Computed values

Crystal  Space group  System  Theory  Remark  Result
Sc4Ru3Pd intermetallic  I41/amd, no. 141  -  r2SCAN meta-GGA  doubtful  relative energy E_rel (reference: P4/mmm ordering) 0.112 meV atom⁻¹
Ir3CuAl4 intermetallic  I4/mmm, no. 139  I4/mmm ordered phase, 50% dissimilar pairs  OFR2  doubtful: it includes the strain energy of another functional's geometry  relative energy E_rel (reference: P4/mmm ordering) -1.028 meV atom⁻¹
ordered PbSe0.5Te0.5  Imma, no. 74  -  DFT (PBEsol)  -  relative energy E_rel (reference: P4/mmm ordering) -14.16 meV atom⁻¹
NbRu4Al3 intermetallic  I41/amd, no. 141  -  r2SCAN-L  doubtful: it includes the strain energy of another functional's geometry  relative energy E_rel (reference: P4/mmm ordering) 4.173 meV atom⁻¹
MgZrGa6 intermetallic  Cm, no. 8  -  GAM  doubtful: it includes the strain energy of another functional's geometry  relative energy E_rel (reference: P4/mmm ordering) 0.997 meV atom⁻¹
CoPd2Ni9 intermetallic  I4/mmm, no. 139  I4/mmm ordered phase, 56% dissimilar pairs  BEEF-vdW  doubtful: it includes the strain energy of another functional's geometry  relative energy E_rel (reference: P4/mmm ordering) 3.353 meV atom⁻¹
Ni9AlSn2 intermetallic  I4/mmm, no. 139  I4/mmm ordered phase, 67% dissimilar pairs  r2SCAN meta-GGA  doubtful: the cells may be in different spin or electronic states, so their differences needn't come from the stated change  relative energy E_rel (reference: P4/mmm ordering) 5.506 meV atom⁻¹
Fe3AlSiGe  P4/nmm, no. 129  -  DFT-LDA  doubtful: it includes the strain energy of another functional's geometry  relative energy E_rel (reference: P4/mmm ordering) -0.924 meV atom⁻¹
La2SbSe  R-3m  -  SevenNet-0 (machine-learned potential)  -  relative energy E_rel (reference: P4/mmm ordering) -38.49 meV atom⁻¹
Ti2RuNi2Si5 (titanium ruthenium nickel silicide)  I4mm, no. 107  I4mm ordered phase, 56% dissimilar pairs  HSEsol  doubtful: it includes the strain energy of another functional's geometry  relative energy E_rel (reference: P4/mmm ordering) 16.83 meV atom⁻¹
MgZr6Al intermetallic  Amm2, no. 38  -  MS-PBEl  doubtful: it includes the strain energy of another functional's geometry  relative energy E_rel (reference: P4/mmm ordering) -1.272 meV atom⁻¹
TaNb2Mo3 intermetallic  I4/mmm, no. 139  I4/mmm ordered phase, 67% dissimilar pairs  DFT-LDA  doubtful: it includes the strain energy of another functional's geometry  relative energy E_rel (reference: P4/mmm ordering) 1.434 meV atom⁻¹
Ca3PbSe4 (calcium lead selenide)  Imma, no. 74  -  DFT (PBEsol)  -  relative energy E_rel (reference: P4/mmm ordering) 0.795 meV atom⁻¹; direction-averaged hole mass m_h (harmonic mean) 0.179 mₑ
ordered In0.5Ga0.5As  Fd-3m, no. 227  -  PET-OMat-S (machine-learned potential)  -  relative energy E_rel (reference: P4/mmm ordering) -31.00 meV atom⁻¹
Pd2AgCu3  I4/mmm  I4/mmm order with 67% unlike pairs  OFR2  doubtful: it includes the strain energy of another functional's geometry  relative energy E_rel (reference: P4/mmm ordering) -6.949 meV atom⁻¹
Sr4TeSe3  I4/mmm  -  AM05  doubtful: it includes the strain energy of another functional's geometry  relative energy E_rel (reference: P4/mmm ordering) 2.367 meV atom⁻¹
ScZr3Cu4 intermetallic  I4/mmm, no. 139  I4/mmm ordered phase, 50% dissimilar pairs  GAM  doubtful: it includes the strain energy of another functional's geometry  relative energy E_rel (reference: P4/mmm ordering) 11.29 meV atom⁻¹
HfTa3Nb4 intermetallic  Cmmm, no. 65  -  PET-OMat-S (machine-learned potential)  -  relative energy E_rel (reference: P4/mmm ordering) -2.125 meV atom⁻¹
Pb3CdS4 (lead cadmium sulfide)  P4/mmm, no. 123  P4mm site ordering  MS0  doubtful: it includes the strain energy of another functional's geometry  relative energy E_rel (reference: P4/mmm ordering) 0.003 meV atom⁻¹
Hf3Ru2Ni intermetallic  I4/mmm, no. 139  I4/mmm ordered phase, 56% dissimilar pairs  MS0  doubtful: it includes the strain energy of another functional's geometry  relative energy E_rel (reference: P4/mmm ordering) 8.733 meV atom⁻¹
HfZrAg intermetallic  I4mm, no. 107  -  RPA@r2SCAN  -  relative energy E_rel (reference: P4/mmm ordering) -1.565 meV atom⁻¹
CaSnS2 (calcium tin sulfide)  Fd-3m, no. 227  -  r2SCANh  doubtful: it includes the strain energy of another functional's geometry  relative energy E_rel (reference: P4/mmm ordering) 42.14 meV atom⁻¹
Mg3NbIr4 intermetallic  I4/mmm, no. 139  -  HISS  doubtful: it includes the strain energy of another functional's geometry  relative energy E_rel (reference: P4/mmm ordering) 24.66 meV atom⁻¹
ordered In0.5Ga0.5Se  R-3m, no. 166  -  HSE06 hybrid DFT  doubtful: it includes the strain energy of another functional's geometry  relative energy E_rel (reference: P4/mmm ordering) -35.04 meV atom⁻¹